{"compound": "ordered SnS1.5Se0.5", "space_group": "Imm2", "system": "uniaxial strain ∥ [100]: -1.2%", "method": "DFT (PBEsol)", "mean atomic volume [A^3/atom]": 24}
{"compound": "In2AlBAs4", "space_group": "Cm", "method": "DFT (r2SCAN)", "remark": "doubtful: the result may have an error that comes from the set-up or the analysis", "first-shell ⟨d⟩ at the As site [Å]": 2.367}
{"compound": "CaSc2ZrO6", "space_group": "R32", "method": "BLYP", "remark": "doubtful: it includes the strain energy of another functional's geometry", "formation enthalpy [eV/atom]": -3.5}
{"compound": "ZrRu2N3", "space_group": "I4/mmm", "method": "rSCAN", "total magnetic moment per atom [μ_B/atom]": 0.2}
{"compound": "Zn2InAl3O8", "space_group": "Cm", "system": "(100) plane strained biaxially by -4.5%, remaining dimensions unchanged", "method": "DFT (PBE)", "remark": "doubtful", "mh* (harmonic average over directions) [m₀]": 2.003}
{"compound": "Al2PCl", "space_group": "P-6m2", "system": "at the lattice parameters of Ga2PCl", "method": "GLLB-SC", "calculated band gap [eV]": 1.5}
{"compound": "TiN", "system": "(001)-plane biaxial strain: -1.5%", "method": "revPBE", "density of states within about 0.2 eV of the Fermi energy [states/eV per atom]": 0.410, "mean carrier speed at the Fermi energy [10⁵ m/s]": 7.188}
{"compound": "Au6GaAlH12", "space_group": "R-3m", "method": "DFT (PBEsol)", "mean atomic volume [A^3/atom]": 13}
{"compound": "ordered Cd0.875Zn0.125Se", "space_group": "P3m1", "system": "+1.2% shear, axes [11-20] and [0001]", "method": "DFT (PBEsol)", "average electron effective mass [m₀]": 0.06}
{"compound": "In6PAs5", "space_group": "Cm", "method": "r²SCAN+rVV10", "calculated minimum direct band gap [eV]": 0.194}
{"compound": "ordered CdS0.5Se0.5", "space_group": "P-4m2", "system": "(001)-plane biaxial strain: -1.2%", "method": "DFT (PBE)", "cell length a [Å]": 4.226, "lattice constant c [Å]": 6.150, "ρ_calc [g cm⁻³]": 5.078, "⟨dNN⟩ [Å]": 2.593, "shortest Cd–neighbor distance in the first coordination shell [Å]": 2.571, "maximum first-shell bond length around cadmium [Å]": 2.656}
{"compound": "Mg4N", "space_group": "Pm-3m", "method": "DFT (PBE)", "bulk modulus B0 [GPa]": 62}